Calculated properties

crystal & symmetry & system & functional & remark & RPBE dissociative adsorption energy of CH4 (adjacent fragments) [eV] \\
\hline
orthorhombic ThPtZn & Pnma & (210) facet & RPBE & on (210), nearest to Pt and Th & 0.43 \\
orthorhombic CoP & Pnma & (011) facet & RPBE & on (011), nearest to Co & 2.27 \\
orthorhombic LaIr2B2 & Fddd & (111) facet & RPBE & - & 0.27 \\
orthorhombic MgIr2B2 & Fddd & (111) facet & RPBE & - & 0.30 \\